| Crystal | Case | Functional | Remark | Shortest bond length Al-Al [Å] | Longest bond length Al-Al [Å] | Bond length Al-O (to the adsorbate) [Å] | Bond length Al-C (to the adsorbate) [Å] |
|---|---|---|---|---|---|---|---|
| pristine Al(111) | surface Al atom (bonded to 5 Al, and to O and C of the adsorbate; 0.4 Å above the adsorbate-free surface's top heavy atom) beside reacted Mo(CO)6 (split into C6MoO5 (on Al) and O (on Al)), surface coverage 0.91 nm⁻² | r²SCAN+rVV10 | other products may be lower | 2.78 | 2.98 | 1.83 | 1.92 |